[r²SCAN+rVV10] (0001)-oriented AlN with three-quarters of a monolayer of fluorine atoms, referenced to the topmost aluminum layer, surface Al atom (bonded to 3 N, and to C of the adsorbate; 1.7 Å below the adsorbate-free surface's top heavy atom) beside intact adsorbed InMe3, θ = 1.00 nm⁻² (remark: the slab has an unscreened polarization field; partly dissociated, with a bond stretched by over 18%; at best metastable, as a reacted form is lower; a bond of the surface opens): shortest Al-N bond distance = 1.91 Å, longest Al–N bond = 1.94 Å, distance from surface Al to the bonded C atom of the adsorbate = 2.00 Å